DFT results

At the HSE06 level, silver indium tungstate (0 1 0) (space group P2/c) (terminated by 4 O over AgIn, from the bulk band edges) shows an ionization potential (IP) of 7.1 eV.